Within r²SCAN+SOC, titanium at the scandium position (site 2 of 3) in monoclinic intermetallic Sc5Ir6Sn [C2/m] (site fraction 1/10) is found to have a substitution energy of 0.45 eV.